Computed values

Within r2SCAN, the (001) face of Cu3GeSe4 (space group I-42m, tetragonal) is found to have a work function of 5.51 eV.